With r²SCAN, we obtain for Sr3Cu9Si2 [Immm] a real part of the dielectric constant at a wavelength of 633 nm of -6.0 and an imaginary part of the relative permittivity at 633 nm of 13.
With HSE06, we obtain for MgRhIrO6 [P-31c] a calculated band-gap energy of 0.00 eV.